First-principles data

[HSE06] an O vacancy near the interface of SiO2 on Si3N4, 4.1 Å into the amorphous SiO2 from interface 2, at a site bonded to 2 Si (remark: one site in one model; shallow levels aren't counted; includes a wider rearrangement of the stack): stable charge state q at EF = EV (amorphous Si3N4) = 2 e, stable charge state with the Fermi level at the conduction band minimum of a-Si3N4 = -2 e